Simulation summary

## Al (aluminum) (R$\bar{3}$m), at 5 GPa
SevenNet-0 (machine-learned potential) results
ΔH relative to BCC: -52.16 meV atom⁻¹